Simulation summary

Calculations on Si5GeN8 (Cc, no. 9) with PBE0@PBE yield a computed widest band gap in the vicinity of the Fermi level of 6.335 eV and a computed electronic gap between occupied and empty levels of 6.335 eV.